Simulation summary

| Compound | Space group | Case | Functional | Remark | Result |
|---|---|---|---|---|---|
| CuAu3(10-10) surface | R-3m, No. 166 | t_film = 8.2 Å | hybrid DFT (HSE06) | - | vacuum work function 4.97 eV |
| Cu4O3 | I41/amd | P substituting for Cu (4-fold site), 1 in 16 | BEEF-vdW | doubtful: it includes the strain energy of another functional's geometry | energy of substitution -1.28 eV |
| PuSb2 | Cmce | (110) surface, 4.3 Å film | PBEsol+SOC | - | surface formation energy 0.68 J/m^2 |
| LaHS2 | P21/m, No. 11 | - | SevenNet-l3i5 (machine-learned potential) | - | cell volume per atom 22.7 Å³ per atom |